With HSE06-D3(BJ) on r2SCAN+rVV10 geometries, we obtain for monolayer boron phosphide on a polar monolayer of α-In2Se3-type Ga2S3 (2×2 on √3×√3 cells, rotated by 30°, the polar layer strained to fit, as the polar layer's dipole switches from away from boron phosphide to toward it) (remark: not checked against measurements) a total-energy change per area, ΔE_tot/A of 0.75 meV/Å² and a change in the electrostatic potential jump across the slab (upper minus lower vacuum) of 3.026 V.